First-principles data

- 4H-silicon carbide, H at an interstitial site neighboring interstitial C, 4H polytype, charge 0, Cs symmetry, local vibrational mode: the 2nd highest of 7, a bend or wag of H across its bond to C: r²SCAN ω_harm 1481 cm-1, harmonic frequency with ¹³C substituted for ¹²C at the defect C atom 1478 cm-1, wavenumber ν̃ in the harmonic approximation (C-13 replacing one C-12 atom 1.40 Å away from the defect's C) 1471 cm-1
- aqueous cleavage of the Si-O bond of Si(CH3)(OH)2-OSiH3 (a cluster model of a low-k organosilicate) by HF with acetic acid, 3 more waters included explicitly, 1 mol dm⁻³ etchant with its components already associated, proceeds associatively, not by the lowest path found: PBE0-D3(BJ)/SMD//B3LYP-D4 (remark: this method missed its lab check) Gibbs free energy of activation ΔG‡ at 25 °C for the greatest climb from the reactants or any previously reached minimum 59.0 kJ mol⁻¹
- amorphous indium gallium zinc oxide with an atomic ratio of In:Ga:Zn = 1:4:1, Ga atom (bonded to 4 O at 1.86 to 1.90 Å) (the higher in coupling of 2 such), no defects, quench #1: HSE06 on r2SCAN geometries (remark: such values missed their lab check; a learned potential made the glass) C_Q(⁷¹Ga) 22.2 MHz
- amorphous ternary oxide containing indium and zinc in a mole ratio of 5 to 1, In atom (bonded to 6 O at 2.09 to 2.42 Å), no defects, quench #1: r2SCAN with semicore states (remark: such values missed their lab check, which had only other elements; a learned potential made the glass; the sign means little, as η is near 1) ¹¹⁵In nuclear quadrupole coupling constant (C_Q) 121 MHz
- silicon, C at a substitutional site neighboring As at a substitutional site, total spin moment of 1 μB in the 0 charge state and 0 μB in the -1 charge state: r²SCAN (remark: the pair isn't bound at some charges; such values missed their lab check) relaxation energy in charge state 0, from the equilibrium geometry of charge state -1 0.11 eV, Huang–Rhys factor on the q = 0 potential energy surface, starting from the q = -1 structure 3.8, accepting-mode phonon energy ħΩ for charge state 0, along the 0/-1 configuration coordinate 30 meV, relaxation energy in charge state -1, from the equilibrium geometry of charge state 0 0.11 eV, Huang–Rhys factor on the q = -1 potential energy surface, starting from the q = 0 structure 3.6, accepting-mode phonon energy ħΩ for charge state -1, along the 0/-1 configuration coordinate 31 meV
- gaseous AlH(iBu)⁺, singlet, cation of: hydrido(isobutyl)aluminium: ωB97X-D3(BJ) center-to-ligand Al-H separation 1.556 Å, center-to-ligand Al-C separation 1.903 Å, carbon–aluminum–hydrogen angle 173 degrees
- clean (100) surface of TiN, etch step *NH + HBr(g) → Br (on 1 Ti) + *NH-H (HBr splitting its H-Br bond; once the site has reacted with 1 HBr), lateral cell area of 1.16 nm²: rev-vdW-DF2//r2SCAN+rVV10 (remark: not checked against measurements) pre-reaction adsorption energy, negative for a bound state -0.65 eV, reaction energy relative to the separated reactants -0.55 eV
- amorphous SiO2 film surface with an areal OH density of 4.1/nm², reaction O-H* + HfCp2Me2 → O-Hf(C5H5)2Me* + CH4 (HfCp2Me2 = bis(cyclopentadienyl)dimethylhafnium), lateral cell area: 1.45 nm²: HSE06-D3(BJ)//r2SCAN+rVV10 (remark: not checked against measurements; one patch of a glass that a learned potential made; the slab has a lower form) E(adsorbed products) − E(separated reactants) -2.76 eV, reaction energy between isolated reactants and isolated products -2.58 eV, desorption energy of the gaseous by-product 0.18 eV
- amorphous Si3N4 with 4.3 NH2 and 4.3 NH per nm², MoCl5 adsorbed, 1.16 nm² cell: transition-state theory on HSE06-D3(BJ)//r2SCAN+rVV10 (remark: not checked against measurements; includes a surface proton's move; one patch of a glass that a learned potential made; the slab has a lower form) kB T² d ln k_des/dT for molecular desorption at 250 °C 2.70 eV, log10[k_des,mol (s⁻¹)] at 150 °C -13.7, log10[k_des,mol (s⁻¹)] at 250 °C -7.5, log10[k_des,mol (s⁻¹)] at 350 °C -3.4, log10[k_des,mol (s⁻¹)] at 450 °C -0.4
- gas-phase reaction GeCl3(hfac) → GeCl3 + hfac, hfac: hexafluoroacetylacetonato: r2SCAN-D4//PBE0-D3(BJ) (remark: not checked against measurements) bond dissociation enthalpy at 298 K 265.5 kJ mol⁻¹
- L21 Cu2InZr: RPBE + Boltzmann transport with electron-phonon scattering (remark: the same calculation in r2SCAN missed its lab check on Hall coefficients for a constant mean free path) ordinary Hall coefficient for ωcτ ≪ 1 at 295 K (RH < 0 for electrons) -2.71 ×10⁻¹⁰ m³/C, Hall mobility limited by electron-phonon scattering at T = 295 K 16 cm²/Vs
- perovskite CaTiO3 with 2 Ca replaced by La and 2 Ti by Ga in a supercell of 8 formula units, single SQS, zero stress, space group Pm, pseudocubic axes a ≤ b ≤ c: PBEsol on r2SCAN+rVV10 geometries (remark: this method missed its lab check) electronic dielectric constant along a 5.82, relative permittivity at optical frequencies for E ∥ b 5.82, clamped-ion dielectric constant in the c direction 5.69
- restructured a-HfO2 with F after adsorption of 5.0 HF molecules per nm², lateral cell area of 1.20 nm²: r2SCAN+rVV10 (remark: a rebuilt layer, which a real surface needn't reach; one patch of a glass that a learned potential made) vacuum-level shift ΔE_vac from the unmodified surface, with the slab-interior potential as reference -0.09 eV
- one Mo atom adsorbed on 2% biaxially tensile-strained free-standing monolayer h-BN with a single B vacancy: HSE06+rVV10 on r2SCAN+rVV10 geometries (remark: not checked against measurements; leaving the opening costs more) permeation barrier across the sheet, referenced to the landing site 1.67 eV
- reaction of OH⁻ with the cyclic SiF2O(SiH2O) cluster in water (strained SiO2 model, breaking the Si–O bond of SiF2-O), associative pathway, 3 additional explicit waters, etchant concentration 1 mol/L: ωB97M-V/SMD//B3LYP-D4 (remark: this method missed its lab check; rough, as its top isn't a saddle) ΔG‡ component at 25 °C from the electronic energy in vacuum -13.2 kJ mol⁻¹, continuum solvation contribution to the Gibbs energy of activation at 25 °C -4.6 kJ mol⁻¹, zero-point energy contribution to the Gibbs free energy of activation at 25 °C 5.8 kJ mol⁻¹, thermal correction to ΔH‡ at 25 °C (ZPE not included) 3.3 kJ mol⁻¹, −TΔS contribution to ΔG‡ at 25 °C 44.8 kJ mol⁻¹
- gas-phase EI fragmentation GeH2(CF3) + e⁻ → [GeH(CF3)]⁺ + H + 2e⁻: PBE0-D3(BJ)//ωB97X-D3(BJ) (remark: not checked against measurements) thermochemical threshold Eth(0 K) 11.61 eV
- B11 CuTi: r2SCAN + spin-orbit coupling (remark: not checked against measurements) product of bulk resistivity and electron mean free path for current along a, with constant mean free path 9.80 ×10⁻¹⁶ Ω m², (ρ₀λ)_c, constant mean free path 16.0 ×10⁻¹⁶ Ω m², orientation-averaged ρ₀λ figure of merit in the constant-mean-free-path approximation 11.3 ×10⁻¹⁶ Ω m²
- gas-phase dissociation MoO2(NMe2) → MoO2 + NMe2: ωB97M-V//ωB97X-D3(BJ) (remark: not checked against measurements) bond dissociation energy at 0 K 3.82 eV
- Ge(100)-(2×1):H with one H per dimer atom, reaction Ge-H* + PCl3 → Ge-Cl* + PHCl2, lateral cell area: 1.28 nm²: optB88-vdW//r2SCAN+rVV10 (remark: r2SCAN+rVV10 missed its lab check on barriers) activation barrier relative to the adsorbed state 0.97 eV, apparent activation energy relative to the separated reactants 0.56 eV
- Cl at an interstitial site in amorphous Ga-Zn oxide (Ga:Zn = 2:1 at. ratio), at a site where it rests at charge -1 as a chloride ion, with Cl bonded to Zn at 2.22 Å, Fermi level at the conduction band minimum, against ½Cl2: HISS (remark: a learned potential made the glass; not checked against measurements; one site in one model) formation energy at charge -1 -1.86 eV
- CsCl-type ruthenium monosilicide (space group Pm-3m), (110)-oriented single crystal, current direction [001], completely diffuse boundary scattering at the surfaces: r2SCAN + a Boltzmann size-effect model (remark: not checked against measurements; its bulk resistivity comes from a calculation that missed its lab check) 295 K resistivity of a 5 nm-thick film 16.4 μΩ-cm, 295 K resistivity of a 10 nm-thick film 11.1 μΩ-cm, 295 K resistivity of a 20 nm-thick film 7.95 μΩ-cm
- decomposition of surface-bound N(CH3)3 to surface-bound CH3N(CH2)CH3 and hydrogen adatom on Pt(111): rev-vdW-DF2 d(C–H) at the transition state for the bond being cleaved 1.79 Å, abs(ν_imag) at the TS, rigid slab 631 cm-1, net Bader charge of the adsorbate at the transition state 0.57 e, ΔZPE‡ (forward) -0.20 eV
- amorphous silicon oxycarbide with 9% C and no H (modelled as Si42C10O64), reaction Si-O + H2O → Si-OH + H-O of one molecule with one Si-O bond, at one 1.63 Å bond picked as typical, with the attacked Si bonded to 4 O, and the leaving O to 2 Si at an angle of 134° to the bond, with the molecule beside it, before it reacts: r2SCAN+rVV10 (remark: the glass is a bond-switching model) Bader effective charge of the Si being attacked 3.26 e, AIM charge on the departing oxygen atom -1.64 e, Bader effective charge of the O atom originating from the molecule -1.28 e, Bader charge q(H) of the transferred atom 0.65 e
- gallium arsenide, F diffusing interstitially, path: the lowest for long-range travel, charge -1: HSE (remark: the same calculation in r2SCAN missed its lab check) migration volume ΔVm = ∂Em/∂P 1.0 Å3, ∂Em/∂ε_biax in the (001) plane, tensile strain positive -5 meV/%, min. dE_m/dε over orientations (uniaxial stress ∥ [110], tensile ε > 0) -29 meV/%, highest change in migration barrier per unit tensile strain over all orientations, uniaxial stress along [110] 23 meV/%
- H2O on clean ZrN(100), 0.73 intact molecules per nm²: r2SCAN+rVV10 (remark: this method missed its lab check; the program warned about an electronic state) binding energy to the surface (negative if bound) -0.81 eV
- free-standing (100) slab of nonpolar orthorhombic (Pbcn) Hf0.5Zr0.5O2 with 5 cation layers, indices defined for lattice constants 4.9, 5.7, 5.2 Å, hafnium and zirconium occupying alternate planes, nothing adsorbed: r2SCAN+rVV10 (remark: not checked against measurements) mean bond length in cation plane 1 from each surface, averaged over both sides 2.018 Å, mean bond length in cation plane 2 from each surface, averaged over both sides 2.090 Å, mean bond length in cation plane 3 from each surface, averaged over both sides 2.089 Å
- a-SiO2/a-InGaZnO4 interface with a nearby oxygen vacancy, 1.6 Å into the amorphous SiO2 from interface 1, total charge 0, reaction: the O vacancy + H2 → 2 H on its cations: HISS (remark: one path at one site in one model; the bonds that change differ from those named; may include a change elsewhere in the stack; not checked against measurements) ETS − EIS 1.92 eV, backward barrier 2.56 eV, EFS − EIS -0.64 eV
- gas-phase reaction GaH2(NEtMe) → GaH3 + MeN=CHMe: r2SCAN-D4//PBE0-D3(BJ) (remark: not checked against measurements) enthalpy change of the reaction at 298 K 128.9 kJ mol⁻¹
- the reaction Ni(cyclo[C(CHCH3)CHCHCHCH])(EtCp)* → Ni(EtCp)* + cyclo[C(CHCH3)CHCHCHCH]* on Si-terminated NiSi2(111): harmonic transition-state theory on RPBE//rev-vdW-DF2 log10(k1/s⁻¹), forward step, T = 200 °C 10.6, log10(k1/s⁻¹), forward step, T = 300 °C 10.9, log10(k1/s⁻¹), forward step, T = 400 °C 11.2, log10(k_rev/s⁻¹) at 300 °C, per site at unit coverages -4.8
- zinc selenide, substitutional P on the Se site: HSE (remark: a further charge may be stable; not checked against measurements) max. stable charge state q 0.00 e, lower limit of the stable charge states -1 e
- amorphous In-Ga-Zn oxide (In:Ga:Zn = 5:1:6), In atom (bonded to 5 O; 3.61 Å from the defect) at an O vacancy holding two H (charge 0; as two H on metals; the missing O was bonded to 1 In and 3 Zn; nearest metals Zn at 1.9 Å, Zn at 1.9 Å, In at 2.1 Å, Zn at 2.2 Å and In at 3.6 Å): LAK on r2SCAN geometries (remark: such values missed their lab check, which had only other elements; a learned potential made the glass) ¹¹⁵In nuclear quadrupole coupling constant (C_Q) -196 MHz
- Al-doped, O-deficient tetragonal HfO2 (P42/nmc) with Al on 12.5% of cation sites and compensating vacancies on 3.12% of O sites, in-plane lattice fixed to the polar phase's (001) plane at -2% biaxial strain, most stable orientation of this phase, one Hf28Al4O62 special quasirandom structure: LDA (remark: not checked against measurements; the tetragonal cell is distorted, and is tetragonal only on average) shortest axis of the pseudocubic unit cell 4.838 Å, middle pseudocubic lattice parameter 5.079 Å, max(apc, bpc, cpc) 5.156 Å